First-principles data

At the transition-state theory on rev-vdW-DF2//r2SCAN+rVV10 level, H2 adsorbed on HfO₂ (amorphous, 6.7 OH/nm²) with the adsorbate from O-H* + Ru(PhEt)(Et-chd) → O-Ru(PhEt)(Et-chd·H)* (1.19 nm² supercell) (remark: not checked against measurements; one patch of a glass that a learned potential made; the precursor's own reaction is doubtful) shows an activation energy of non-dissociative desorption at 250 °C (Arrhenius) of 0.06 eV, a base-10 logarithm of the rate constant for desorption of the intact molecule in s⁻¹ at 150 °C of 12.6, a base-10 logarithm of the rate constant for desorption of the intact molecule in s⁻¹ at 250 °C of 12.8, a base-10 logarithm of the rate constant for desorption of the intact molecule in s⁻¹ at 350 °C of 12.9 and a base-10 logarithm of the rate constant for desorption of the intact molecule in s⁻¹ at 450 °C of 12.9.